DFT results

1. non-crystalline In–Ga–Zn oxide with [In]:[Ga]:[Zn] = 3:2:1, Zn atom (bonded to 4 O; 3.56 Å from the defect) at an O vacancy (charge 0; the missing O was bonded to 3 In and 1 Zn; nearest metals In at 1.9 Å, Zn at 1.9 Å, In at 2.1 Å, In at 3.2 Å and Zn at 3.5 Å): LAK on r2SCAN geometries (remark: such values missed their lab check; a learned potential made the glass; it may ionize in a larger cell) quadrupole coupling C_Q of ⁶⁷Zn -20.1 MHz
2. EtOH adsorbed on GaAs(100)-(2×2), ending in As-S pairs, coverage 0.78 per nm², intact: ωB97M-V//r2SCAN+rVV10 (remark: not checked against measurements) adsorption energy (negative if bound) -0.65 eV
3. gaseous V(vinyl)4, name: tetravinylvanadium: ωB97M-V//ωB97X-D3(BJ) (remark: not checked against measurements) vertical ionization energy 7.42 eV, adiabatic ionization energy (the cation is rearranged) 4.67 eV, vertical electron affinity 1.75 eV, adiabatic electron affinity 2.25 eV, anion vertical detachment energy 2.56 eV
4. baddeleyite (ZrO2), F interstitial paired with a substitutional Ga impurity at the Zr site, charge -1, spin 1/2, about C1 symmetry, nucleus: Zr with 8 O at 2.05 to 2.36 Å, 2.22 Å from the atom with the most spin: DD-PBE0 on HSE06 geometries (remark: this charge is never the stable one; the isotropic part is numerically unsure by about 3 MHz; the isotropic part lacks core polarization) isotropic ⁹¹Zr hyperfine coupling a 12.9 MHz
5. monoclinic HfO2 (P21/c), substitutional Ti impurity at the Hf site paired with a substitutional Sc impurity at the Hf site, charge -1, atom: O with 1 Ti at 1.83 Å, 1 Sc at 2.15 Å and 1 Hf at 2.16 Å, 1.8 Å from the defect: PBEsol ΔSCF on r2SCAN geometries (remark: such values missed their lab check) core-level O 1s binding-energy shift (relative to the same site in the perfect crystal) -0.25 eV, core-level O 1s binding-energy shift (relative to the mean over O's sites in the perfect crystal) -0.49 eV
6. TiN(001)/amorphous Ta2O5/TiN(001) with an excess of 5.2 O atoms nm⁻², O atom (bonded to 2 Ta at 1.87 to 1.92 Å with an angle of 157°; 3.4 Å from the defect's centre; 5.2 Å into the amorphous Ta2O5 from the electrode's outer plane) at N on O's site (2.0 Å into the amorphous Ta2O5 from the electrode's outer plane) in a stack: LAK ΔSCF on r2SCAN geometries (remark: atoms' shifts narrowly missed their lab check; one small model of the interface; the shift's zero is unsure by a few tenths of an eV) core-level O 1s binding-energy shift (relative to the mean line 3 to 5.5 Å from the metal in the amorphous Ta2O5 without the defect) -0.15 eV
7. zinc blende CdTe, H interstitial paired with a substitutional Cl impurity at the Te site, charge 0, atom: Te with 4 Cd at 2.84 to 2.86 Å, 4.6 Å from the defect: PBEsol ΔSCF on r2SCAN geometries (remark: such values missed their lab check, which had only other elements) core-level Te 3d binding-energy shift (relative to the perfect crystal) 0.07 eV
8. dissociation of adsorbed CCC to adsorbed C2 and C on the Ru(10-15) surface with atomic oxygen preadsorbed at a coverage of 14.8 nm⁻², A = 1.35 nm²: optB88-vdW//rev-vdW-DF2 (remark: not checked against measurements; the surface itself rearranges; the layer rearranges into a higher form than its reference, and a lower one may exist; the search may have missed a lower arrangement of the layer) reaction energy (each species adsorbed separately) -0.33 eV
9. wet-etch step in which H2SO4 in water breaks the Zr-O bond of the ZrO2 cluster model Zr(OH)3-OZr(OH)3, 3 additional explicit water molecules, 1 M preassociated etchant, incoming ligand binds to the metal first: LC-ωPBE-D3(BJ)/SMD//B3LYP-D4 (remark: this method missed its lab check; includes the metal's uptake of water; the metal may hold too few waters; forms with a further bridge, which can be much lower, were left out) Gibbs energy of the first transition state relative to the separated reactants (Zr-O forms, 25 °C) -103.9 kJ/mol, Gibbs energy of the second intermediate relative to the separated reactants (with the bond whole and a new group other than water on the metal, 25 °C) -157.2 kJ/mol, Gibbs energy of the third intermediate relative to the separated reactants (with the bond whole and a new group other than water on the metal, 25 °C) -123.6 kJ/mol
10. anatase TiO2, vacant Ti site, overall spin moment 2 μB when the defect charge is 0, 1 μB when it is -1, metastable arrangement when it is 0: r2SCAN meta-GGA (remark: one charge is never the lowest (negative U); this method missed its lab check) transition level above valence band (0/-1) 0.47 eV, transition level below conduction band (0/-1) 2.06 eV
11. CH2CH(CH)O(ads) → CHCH(CH)O(ads) + H(ads) on the Ir(100) surface: RPBE//rev-vdW-DF2 (remark: not checked against measurements) reaction energy (each species adsorbed separately) -0.06 eV
12. amorphous InGaZnO4, reaction Zn-O + CH3OH → Zn-OCH3 + H-O of one molecule with one Zn-O bond, at one 1.97 Å bond picked for a low transition state, with the attacked Zn bonded to 4 O, and the leaving O to 2 Zn and 2 In at angles of 84°, 113° and 166° to the bond: r2SCAN on r2SCAN+rVV10 geometries (remark: barely checked against measurements; a learned potential made the glass; other bonds change too; probably about 0.2 eV too low, to judge by coupled cluster on molecules; the search is unsure in glasses with a metal; the highest of 2 saddles; a higher saddle may lie on the way) transition-state energy (relative to the free gas and the empty glass) 1.33 eV
13. gaseous Ru(acac)2(cod), name: bis(acetylacetonato)(1,5-cyclooctadiene)ruthenium: B2GP-PLYP-D3(BJ)//ωB97X-D3(BJ) (remark: not checked against measurements) vertical ionization energy 6.85 eV, adiabatic ionization energy 6.51 eV, adiabatic electron affinity 0.87 eV, anion vertical detachment energy 2.47 eV
14. amorphous In-Zn oxide (In:Zn = 2:1), Zn atom (with a share of the trapped electrons; neighbours O at 1.95, 1.99 and 2.13 Å; nearest metal In at 2.60 Å; 3.48 Å from the defect) at interstitial H (charge -1; as a hydroxyl; nearest metals Zn at 2.4 Å, In at 2.8 Å, In at 2.9 Å, In at 3.0 Å and In at 3.1 Å): LAK ΔSCF on r2SCAN geometries (remark: not checked against measurements; a learned potential made the glass; metals trap two of the electrons, and in HSE06 such forms are almost never as stable as charge +1; without the cell's charged background, about 0.2 eV higher per unit of positive charge) core-level Zn 2p binding-energy shift (relative to its element's mean in the defect-free film) 0.26 eV
15. H atom transfer from adsorbed HCO to the Al-terminated NiAl(100) surface, leaving CO*: r2SCAN+rVV10//rev-vdW-DF2 (remark: the same calculation in rev-vdW-DF2 missed its lab check) activation barrier from the adsorbed reactant 1.85 eV
16. La on Hf's site near the interface of monoclinic HfO2(001) on amorphous SiO2, d = 0.9 Å from interface 2 into the monoclinic HfO2 layer, site with 7 O nearest neighbours: HISS (remark: one site in one model; a metastable level in HSE06; involves a charge at which the stack's own anions bond to each other; the same calculation in HSE06 missed its lab check) transition level above valence band of monoclinic HfO2 (+1/0) 2.01 eV
17. 2H-WS2, H interstitial, M_tot = 1 μ_B at q = 0, M_tot = 0 μ_B at q = -1: HSE06 hybrid DFT mass-weighted displacement ΔQ between the charge states (0/-1) 1.47 amu^½ Å, largest displacement of an atom between the charge states (0/-1) 0.22 Å
18. wurtzite AlN (P63mc), substitutional Mo impurity at the Al site, net charge: -1, number of unpaired electrons: 4: r2SCAN + T-matrix (remark: not checked against measurements; the defect's scattering is probably a little low; a charged defect's resonance can depend on the cell's size; leaves out scattering by the defect's spin or reorientation; rough, as an atom is too loosely held to be harmonic) lowest resonant phonon-scattering frequency (sharp or broad, from the scattering phase shifts) 1.6 THz
19. Pd3Be (Cmcm): r2SCAN + SOC + Boltzmann transport (remark: the same calculation in r2SCAN missed its lab check) phonon-limited resistivity at 673 K (along a) 9.31 μΩ cm, phonon-limited resistivity at 673 K (along b) 14.3 μΩ cm, phonon-limited resistivity at 673 K (along c) 19.3 μΩ cm, phonon-limited resistivity at 673 K (averaged over directions) 13.1 μΩ cm
20. p(2×1)-O/Mo(110) (0.5 ML, threefold hollow), C atom (in C12H27HfO3; bonded to 3 H and C; one of 9 alike) of reacted Hf(OtBu)4 (split into C12H27HfO3 (on O) and C4H9O (on Mo)), surface coverage 0.55 nm⁻²: PBEsol ΔSCF on r2SCAN+rVV10 geometries (remark: its lab check passed, but had no case like this; other products may be lower) core-level C 1s binding energy (from the Fermi level, calibrated to one measured line) 284.59 eV
21. bixbyite In2O3 (Ia-3), substitutional Ca impurity at the In site, In site type: 6 × O at mean 2.18 Å, spin polarization 1 μB at q = 0 and 0 μB at q = -1: HSE06 + one-dimensional multiphonon theory (remark: the same atoms are lower as another defect; such values missed their lab check badly, and real capture can be far faster) direct multiphonon capture cross-section at 300 K (electron capture at charge 0) 1.2e-17 cm², direct multiphonon capture cross-section at 150 K (electron capture at charge 0) 3.7e-18 cm², direct multiphonon capture cross-section at 450 K (electron capture at charge 0) 2.2e-17 cm², direct multiphonon capture coefficient at 300 K (electron capture at charge 0) 2.9e-10 cm³/s, activation energy of the capture cross-section near 300 K (electron capture at charge 0) 0.04 eV
22. bare Ni(111), ordered monolayer of the phosphonic acid C11H25O3P (R-PO(OH)2 → RPO3H* + ½ H2, R = undecyl): BEEF-vdW on rev-vdW-DF2 geometries (remark: this kind of calculation missed its lab check) packing density with the lowest energy per molecule (out of 3.21, 3.85 and 4.81) 4.81 molecules/nm²
23. MgO (Fm-3m), Rh on Mg's site, charge +2, spin 1/2, about D4h symmetry, nucleus: Rh with 6 O at 1.99 to 2.04 Å, part of the defect and with the most spin: r2SCAN on HSE06 geometries (remark: transition-metal guests' couplings missed their lab check; the orbital term is left out, and may be large) isotropic ¹⁰³Rh hyperfine coupling a 44.5 MHz, axial ¹⁰³Rh hyperfine coupling b (A∥ = a + 2b) 21.6 MHz
24. gas-phase dissociative ionization e⁻ + TeH(NHtBu) → Te(NHtBu) + H⁺ + 2 e⁻: ωB97M-V//ωB97X-D3(BJ) (remark: not checked against measurements) thermochemical threshold energy at 0 K 15.98 eV
25. non-crystalline In–Ga–Zn oxide with [In]:[Ga]:[Zn] = 1:3:6, O atom (bonded to 1 Ga and 3 Zn at 1.96 to 2.06 Å), defect-free quenched configuration #6: r2SCAN with semicore states (remark: such values missed their lab check; a learned potential made the glass) quadrupole coupling C_Q of ¹⁷O 3.28 MHz
26. bare Au(111) surface, ordered monolayer of the sulfonic acid C18H38O3S (R-SO3H → RSO3* + ½ H2, R = octadecyl), 4.58 molecules per square nanometre, with 1 in the computational cell: BEEF-vdW on rev-vdW-DF2 geometries (remark: this kind of calculation missed its lab check; such changes were mostly too negative; without the herringbone reconstruction) change in work function on coating -1.16 eV
27. free sheet of graphene, recoil ejection of C from the surface, one recoil event of 21.82 eV, momentum normal to the surface and toward the vacuum, outermost C held to the surface by 3 C–C bonds, 3.91 nm² cell at 0 K: r2SCAN molecular dynamics gain in potential energy (at 2.92 fs) 2.13 eV, gain in potential energy (at 6.14 fs) 6.96 eV, gain in potential energy (at 9.32 fs) 10.55 eV, gain in potential energy (at 14.07 fs) 13.75 eV, gain in potential energy (at 20.46 fs) 15.90 eV, gain in potential energy (at 27.24 fs) 17.14 eV
28. Rh_Al defect in the topmost plane of the Al-terminated (110) surface of Al3Ti: r2SCAN+rVV10 on rescaled rev-vdW-DF2 geometries (remark: the same calculation in rev-vdW-DF2 missed its lab check on pure metals) substitution energy (Rh taken from solid Rh, Al returned to solid Al) -0.09 eV, segregation energy (from the like site 5.4 Å deep, negative if this site is favored) 0.16 eV
29. alpha-Ti, Ti vacancy paired with substitutional Ni, minimum-energy geometry along the jump path: RPBE local moment on the solute 0.0 μB, change in the total moment from the defect 0.0 μB
30. single adatom of Co on Cu(100) with one quarter of its top-layer sites taken by Ge: DFT (PBEsol) (remark: the same calculation in r2SCAN+rVV10 missed its lab check on metal adatoms; the adatom is metastable, as it's lower once it enters or rearranges the surface; the added element's arrangement is assumed) adsorption energy from the free atom (negative if bound) -3.672 eV
31. wz-AlN containing Mg and Zr at overall cation-site fractions of 25% and 25%, with both dopants limited to every other (0001) cation layer, no external stress, supercell composition Al24Mg12Zr12N48: DFT-LDA (remark: the same calculation in HSE06 missed its lab check) calculated band gap (counting any defect levels) 1.20 eV
32. wurtzite ZnO (P63mc), substitutional Pt impurity at the Zn site, defect charge -1, spin moment 1 μB, off-site Pt configuration, n_def = 1×10²⁰ cm⁻³, scattering by free carriers excluded: HSE06 (partly with r2SCAN force constants) + T-matrix and Boltzmann transport (remark: the same calculation in r2SCAN missed its lab check on dopants that give free carriers; the defect's scattering is probably a little low; leaves out scattering by the defect's spin or reorientation) mean phonon-defect scattering rate (1.5 THz) 62 ns⁻¹, mean phonon-defect scattering rate (2 THz) 110 ns⁻¹, mean phonon-defect scattering rate (3 THz) 81 ns⁻¹, mean phonon-defect scattering rate (4 THz) 77 ns⁻¹